quartz (SiO$_2$) [P3$_2$21, no. 154], Cu$_{\mathrm{Si}}$, charge -1, spin 1, about C2 symmetry, nucleus: Cu with 4 O at 1.81 to 1.82 Å, part of the defect and with the most spin by PBEsol on HSE06 geometries (remark: not checked against measurements) -> ⁶³Cu quadrupole coupling constant C$_Q$ -60.1 MHz
the Σ5 (210)[001] symmetric tilt grain boundary in C11b MoSi2 by DFT (PBEsol) (remark: not checked against measurements) -> grain-boundary energy, γ$_{GB}$ 1.729 J/m2